At the r2SCAN ΔSCF on r2SCAN+rVV10 geometries level, a Ge atom (in Cl3Ge; bonded to 3 Cl, and to Ni of the surface) of reacted GeCl4 (split into Cl3Ge (on Al and Ni) and Cl (on Al and Ni)) on clean NiAl(110) slab (adsorption density 1.08 nm⁻²) (remark: not checked against measurements; a 3p hole stands in for the 3d one; other products may be lower) shows a ΔBE(Ge 3d5/2) vs. Ge bonded to 4 Cl in gas-phase GeCl4, after adding the work function Φ of the adsorbate-free surface of -4.04 eV, an initial-state Ge 3d5/2 CLS vs Ge bonded to 4 Cl in GeCl4(g), after adding Φ of the adsorbate-free surface of -1.16 eV and a core-hole relaxation component of the germanium 3d5/2 binding energy shift relative to Ge bonded to 4 Cl in an isolated GeCl4 molecule, vacuum-aligned by adding the work function of the adsorbate-free slab of -2.88 eV. At the scalar-relativistic r2SCAN level, an isolated pair of neutral Fe and Cs atoms (lowest electronic state found, relative to the separate atoms) (remark: not checked against measurements) shows an interatomic potential at 1.3 Å of 41.28 eV, an interatomic potential at 1.4 Å of 26.60 eV, an interatomic potential at 1.5 Å of 17.11 eV, an interatomic potential at 1.6 Å of 10.96 eV, an interatomic potential at 1.8 Å of 4.568 eV and an interatomic potential at 2 Å of 1.826 eV. At the DD-PBE0 on HSE06 geometries level, the N-N pair (N_O–N_O) in beta-gallium sesquioxide [C2/m, monoclinic] (charge +1, spin 1/2, on the O site with 3 Ga at a mean 1.87 Å and the O site with 3 Ga at a mean 1.87 Å, about C2h symmetry, nucleus: Ga with 4 O at 1.83 to 1.86 Å, 4.16 Å from the atom with the most spin, mean of 4 alike) (remark: this charge is never the stable one) shows an e²qQ/h for ⁶⁹Ga of 16.6 MHz and a net unpaired spin inside the atomic Voronoi polyhedron of 0.000 electrons. At the HISS level, a S dopant on an O site in monoclinic zirconium(IV) oxide (O site in a shell of 3 Zr, mean radius 2.09 Å, charge states +4 and +3 with net moments of 0 μB and 1 μB respectively) (remark: it has rearranged away from the named sites; one charge is never the lowest (negative U); a lower electronic state was found; one vibration describes it poorly; the host also self-traps holes; such barriers missed their lab check, and real ones can be far lower) shows a classical activation energy for hole capture at charge +3, from the CC diagram of 0.02 eV and a Marcus activation energy for hole capture by the defect in charge state +3 of 0.02 eV. According to r2SCAN+rVV10, wurtzite AlN co-doped with Ca (4.17% of cation sites) and Ta (2.08% of cation sites) (zero external stress, single Al45Ca2TaN48 SQS cell, lowest-lying free (unconstrained) switching path found, 48-f.u. cell) (remark: not checked against measurements) has an activation barrier for ferroelectric switching of 86.3 meV per formula unit. According to HSE06 on r2SCAN+rVV10 geometries, P42/nmc tetragonal ZrO2, Yb on 6.25% of cation sites, compensating O vacancies on 1.56% of O sites (unstressed, disorder represented by a single Zr30Yb2O63 quasirandom cell) (remark: not checked against measurements; 4f levels left out) has a calculated bandgap (counting any defect levels) of 5.6 eV. At the HSE06 level, interstitial O in amorphous In-Ga-O with an In/Ga atomic ratio of 3/1 (peroxo species when q = 0, r(O–In) = 2.12, 2.24 Å and, for the partner atom, r(O′–In) = 2.20, 2.28 Å) (remark: a learned potential made the glass; not checked against measurements, and a related check on crystals missed; a single hole may be bound too weakly; one site in one model) shows a U_eff of -0.76 eV. At the r2SCAN + a wind-force scattering model level, the jump of one host Si atom into a neighboring Si vacancy in Hf2Si [I4/mcm] (2.59 Å jump with fractional vector 0, 0, -0.5) (remark: this method missed its lab check; the scattering model may not suit this case; its sign is often wrong in transition metals) shows a K (= Z*w·ρ, j ∥ jump direction, negative along the electron flow) of 352 μΩ·cm. According to harmonic transition-state theory on rev-vdW-DF2, *SiHCl3 → *SiHCl2 + *Cl over Rh(211) (remark: this method missed its lab check on barriers; it probably has a faster way to split; the saddle is mainly another motion than the bond's breaking; further bonds break past the saddle) has a log10 of the forward rate constant in s⁻¹ at 200 °C of 12.5, a log10 of the forward rate constant in s⁻¹ at 300 °C of 12.6, a log10 of the forward rate constant in s⁻¹ at 400 °C of 12.6, a log10 of the reverse rate constant in s⁻¹ at 300 °C, per site at unit coverages of -4.2 and a reactive sticking coefficient at 300 °C (log10) of 0.0. According to ωB97X-D3(BJ), the transition state of the gas-phase protolysis Rh(acac)3 + HCl → Rh(acac)2Cl + Hacac (singlet path; Hacac: acetylacetone (enol), acac: acetylacetonate) has a length of the breaking Rh–O bond of 2.08 angstrom, a Mayer bond order for the Rh-O bond being cleaved of 0.56, a length of the breaking H–Cl bond of 1.76 angstrom, a Mayer bond order for the H-Cl bond being cleaved of 0.33, a bond-forming Rh···Cl distance of 3.08 angstrom and a Mayer bond index for the forming Rh-Cl bond of 0.30. At the r2SCAN+rVV10 level, AlMe3 adsorbed on α-cristobalite SiO2(101) with 4.9 Si-CH3 per nm² (molecular adsorption, coverage 0.61 nm⁻²) shows a closest nonbonded contact between adsorbate Al and surface H of 2.36 angstrom. According to ωB97M-V//ωB97X-D3(BJ), the gas-phase dissociation InMe3(OH2)⁻ (in loosely held pieces) → InMe2(OH2) + CH3⁻ (remark: not checked against measurements) has a reaction energy for dissociation at 0 K of 2.93 eV. At the transition-state theory with Eckart tunneling on r2SCAN-D4//ωB97X-D3(BJ) level, the gas-phase reaction Cu(acac)2 + AlH3 → CuH(acac) + AlH2(acac) (acac: acetylacetonate) (remark: not checked against measurements; in ωB97M-V at 300 °C it's limited by collisions, so only an upper bound; a far lower saddle may exist; overstated, as the saddle lies below the reactants) shows a log10 k_HPL at 100 °C (k in cm³/molecule/s) of -9.4, a log10 k_HPL at 200 °C (k in cm³/molecule/s) of -9.3, a log10 k_HPL at 300 °C (k in cm³/molecule/s) of -9.3 and a log10 k_HPL at 400 °C (k in cm³/molecule/s) of -9.2. According to HSE06, oxygen vacancy in amorphous In–Ga–Zn–O (In:Ga:Zn = 2:3:1) (mean over 3 sites with 1 In + 2 Ga + 1 Zn around the O site, Fermi level at the conduction band minimum, against ½O2) (remark: a learned potential made the glass; not checked against measurements) has a formation energy of the defect in the +2 charge state of 3.18 eV. At the r2SCAN+rVV10 with HSE06 band edges level, a Zn dopant on a B site in h-boron nitride [P6_3/mmc, hexagonal] (dopant-favourable growth limit, (Δμ_Zn, Δμ_B) = (0, -1.77) eV with respect to the elements) (remark: not converged with the cell's size; not checked against measurements) shows a formation energy E_f of the defect with charge -1 for a Fermi level at the top of the valence band of 7.17 eV, a formation energy E_f of the defect with charge -2 for a Fermi level at the top of the valence band of 13.04 eV and an energy of defect formation with the Fermi level at the gap centre of 4.42 eV. According to PBEsol on r2SCAN+rVV10 geometries, a shorted capacitor of polar (Pca21) Hf0.5Zr0.5O2 (001) between Mo(110) electrodes (8 cation planes thick, ordered alloy, bcc Mo strained to fit the film, abrupt single-domain model, polarization counted from cubic fluorite, with 1/2 O removed and 1/2 N added for each outermost cation at its top interface, polarized toward the top interface) (remark: the same calculation in HSE06 missed its lab check) has an electron injection barrier at the electrode from which the polarization points away of 1.38 eV, a conduction-band offset from the electrode Fermi level (P toward the interface) of 1.14 eV, a hole SBH at the interface on the tail side of the polarization vector of 2.68 eV and a p-type SBH (polarization into the interface) of 2.92 eV. According to r2SCAN+rVV10, a free-standing (101) film of 6 cation layers cut from rutile (P42/mnm) TiO2 (2×1 cell, with 1 NH3 taken up on each face per 50 Å² cell) (remark: not checked against measurements) has a mean bond length in cation plane 1 from each surface, averaged over both sides of 1.891 angstrom, a mean bond length in cation plane 2 from each surface, averaged over both sides of 1.942 angstrom and a mean bond length in cation plane 3 from each surface, averaged over both sides of 1.950 angstrom. According to r²SCAN, an In atom (bonded to 5 O; 3.31 Å from the defect) at interstitial H (charge -1; as H on metal; nearest metals In at 1.8 Å, In at 2.0 Å, In at 3.0 Å, Ga at 3.0 Å and Zn at 3.2 Å) in amorphous InGaZnO_x (In/Ga/Zn molar ratio 2/1/2) (remark: such values missed their lab check, which had only other elements; a learned potential made the glass; usually not the lowest form at this charge) has a ¹¹⁵In nuclear quadrupole coupling constant (C_Q) of -177 MHz and an electric field gradient asymmetry parameter of 0.82. At the TASK level, an O vacancy near the interface of amorphous SiO2 on amorphous InGaZnO4 (2.2 Å into the amorphous InGaZnO4 from interface 1) (remark: one site in one model; the glass itself may hold the carrier; a lower structure may be missing; the same calculation in HSE06 missed its lab check) shows an ε(+2/0) − E_VBM, a-InGaZnO4 of 1.69 eV. According to r²SCAN, a Zn atom (bonded to 4 O; 2.76 Å from the defect) at an O vacancy holding two H (charge +2; as one H on metal and a hydroxyl; the missing O was bonded to 2 In, 1 Ga and 1 Zn; nearest metals In at 2.1 Å, Zn at 2.2 Å, In at 2.2 Å, Ga at 2.4 Å and Ga at 3.7 Å) in amorphous InGaZnO_x (In/Ga/Zn molar ratio 10/1/1) (remark: not checked against measurements; a learned potential made the glass; without the cell's charged background, about 0.2 eV higher per unit of positive charge; with the core hole its sign may differ) has a ΔEB(Zn 1s, initial state) with respect to the pristine-film Zn average of -0.03 eV and an initial-state contribution to the Zn 1s binding energy shift, referenced to the same atom with no defect present of 0.20 eV. At the rev-vdW-DF2 level, the surface reaction AlClI* → AlI* + Cl* on the Al-terminated γ-TiAl(110) surface shows an Al–Cl distance in the transition state, breaking bond of 3.42 angstrom, an imaginary frequency of the transition state (magnitude, rigid slab) of 46 1/cm, a Bader charge on the adsorbate in the transition state (net) of -1.12 e and a ZPE difference between transition state and initial state of -0.01 eV. At the PBEsol on HSE06 geometries level, interstitial Fe in corundum (aluminum(III) oxide) (charge +1, spin 3/2, about Ci symmetry, nucleus: Al with 6 O at 1.84 to 1.97 Å, 3.68 Å from the atom with the most spin, mean of 2 alike) (remark: the isotropic part lacks core polarization) shows a ²⁷Al isotropic hyperfine coupling constant of 2.45 MHz and a ²⁷Al dipolar hyperfine coupling b (A∥ = a_iso + 2b) of 0.49 MHz. At the ωB97M-V//PBE0-D3(BJ) level, the gas-phase reaction GeH3(SiH3) → GeH2 + SiH4 (remark: this method missed its lab check; the saddle lies below the separated products) shows a HTS − H_reactants at 298 K, single step of 149.5 kJ mol⁻¹, a Gibbs activation energy of the one-step reaction at 298 K and 1 bar of 147 kJ mol⁻¹, a Gibbs activation energy of the one-step reaction at 500 K and 1 bar of 146 kJ mol⁻¹ and a Gibbs activation energy of the one-step reaction at 700 K and 1 bar of 146 kJ mol⁻¹. At the harmonic transition-state theory on r2SCAN+rVV10//rev-vdW-DF2 level, the reaction Ru(CH2CHCHCH2)(PhEt)* + O* → Ru(CH2CHCHCH)(PhEt)* + OH* on Ru(0001) (PhEt: ethylbenzene) (remark: the same calculation in rev-vdW-DF2 missed its lab check on barriers) shows a 200 °C forward rate constant per site at unit coverages, log10(k/s⁻¹) of -2.5, a 300 °C forward rate constant per site at unit coverages, log10(k/s⁻¹) of 0.2, a 400 °C forward rate constant per site at unit coverages, log10(k/s⁻¹) of 2.0 and a log10 of the reverse rate constant in s⁻¹ at 300 °C, per site at unit coverages of -0.9.